Simulation summary

α-aluminium oxide, Zn–Zn defect pair (Zn_{Al}–Zn_{Al}), charge 0, spin 1, about Ci symmetry, nucleus: O with 4 Al at 1.87 to 2.01 Å, 2.59 Å from the atom with the most spin, mean of 2 alike / PBEsol on HSE06 geometries (remark: HSE06, which gave the structure, may spread the hole too far) / ¹⁷O isotropic hyperfine coupling constant: -2.68 MHz / ¹⁷O dipolar hyperfine coupling T (A∥ = a_iso + 2T): -5.21 MHz / ¹⁷O quadrupole coupling constant: 1.43 MHz / net unpaired spin inside the atomic Voronoi polyhedron: 0.064 electrons